Computed values

orthorhombic TaMo$_{3}$B$_{2}$C$_{2}$ (Amm2), (100) facet, top layer TaMoBC, then Mo$_{2}$BC / r²SCAN / work function Φ 4.1 eV
anatase (TiO$_{2}$), point defect Mo$_{\mathrm{i}}$ / r²SCAN with HSE06 band edges (remark: further charges may be stable) / transition level ε(+3/+2) measured from the VBM 3.00 eV / transition level ε(+3/+2) measured down from the CBM 0.64 eV
A15 Nb$_{3}$Al, Co as a dilute alloying solute / r²SCAN (remark: it replaces Al) / heat of solution ΔH$_{sol}$ at the solubility limit 0.07 eV / solute misfit volume -4.7 Å³ per solute atom / magnetic moment of the solute atom 1.2 μ_B
(110) AgCuZnGeTe4 surface (I-4, No. 82), terminated by half a layer of Te, with AgCuTe2 beneath / r²SCAN+rVV10 / work function Φ 5.2 eV